Compound  Space group  Method  Remark  Effective mass of electrons [m_e]
Al4PAs3  Pm  PBEsol  doubtful  0.29
rhombohedral PbGe4SSe4  R3m  PBEsol  doubtful: the gap is so narrow that the bands may be inverted  0.12
Al7As4Sb3  R3m  LDA  -  0.10
NaLaAuAs  F-43m  WC  -  0.14
monoclinic KGaBr3  C2/m  PBEsol  -  0.74
Na3Ag3As2  R-3m  r²SCAN  -  0.18
monoclinic ordered Ca2Ta0.5Nb0.5N3  C2  rVV10  -  0.42
tetragonal Rb5KSOTe  P4mm  mBEEF  -  0.56
monoclinic Ga6Se5S  Cm  HSE06+D3(BJ)  -  0.15
HgTl2PbCl4  C2/m  LDA  -  0.31
tetragonal ordered AlAs0.25Sb0.75  I-42m  HSE06  -  0.24
triclinic Sn2PdTeS4Se  P1  HLE17  doubtful  0.90
cubic BaPdTe  F-43m  MS1  -  0.10
monoclinic ordered CoPSe0.5S0.5  P21  PBEsol+U  -  2.55
trigonal Zn6Se5S  P31m  PBEsol  -  0.11
tetragonal ordered Cd0.8Zn0.2Te  I-4m2  r²SCAN  -  0.09
monoclinic GeSn2Se6  C2/m  HSE06  -  0.35
CaMg2Se3  Immm  r2SCAN+D4  doubtful  0.45
trigonal AlSiO3  P-31m  MS-PBEl  -  1.11
HfZrPtS6  P3m1  LDA  doubtful: the gap is so narrow that the bands may be inverted  0.50
monoclinic ordered Fr2KI2.5Br0.5  C2/m  PBEsol  -  0.31
Rb2Na2MgZn3P4  Fmm2  r²SCAN  -  0.17
rhombohedral ordered In0.25Al0.75As0.25Sb0.75  R3m  LDA  -  0.14
orthorhombic ordered Sn0.2Si0.8C  Imm2  PBEsol  -  0.29
BaSr2Pb3SeS5  Cm  r²SCAN  -  0.30
orthorhombic ordered Si0.75Ge0.25SSe  Imm2  HSE06+D3(BJ)  -  0.33
monoclinic AsSeCl  P21/m  TASK  -  0.62
monoclinic PbMg4Te2Se3  Cm  PBEsol  -  0.70
monoclinic Au2CaSnS3Te  Cm  r2SCAN+SOC  -  0.35
orthorhombic barium yttrium oxide  Cmcm  r²SCAN  -  0.61
TiSiO4  Cmmm  r²SCAN  -  0.92
monoclinic Ca2WO5  C2/c  SOGGA  -  0.98